Simulation summary

crystal & case & theory & remark & C_Q(¹⁷O) [MHz] & EFG tensor asymmetry \\
\hline
amorphous In-Ga-Zn-O (In:Ga:Zn = 1:3:6) & O atom (bonded to 2 Ga and 1 Zn; 2.97 Å from the defect) at an O vacancy with one H 3.7 Å away (charge -1; as H on metal; the missing O was bonded to 1 Ga and 3 Zn; the metals nearest to the vacant site are Ga at 1.3 Å, Ga at 1.7 Å, Zn at 2.3 Å, Zn at 3.3 Å and Zn at 3.4 Å) & DFT (r2SCAN) & such values missed their lab check; a learned potential made the glass; metals trap two of the electrons, and in HSE06 such forms are almost never as stable as charge +1 & 4.53 & 0.65 \\